First-principles data

At the B3LYP-D4/C-PCM with no outer waters level, [RuF6]²⁻ dissolved in water (octahedral, triplet) shows a shortest Ru–F bond distance of 1.903 Å and a maximum Ru–F bond length of 1.960 Å.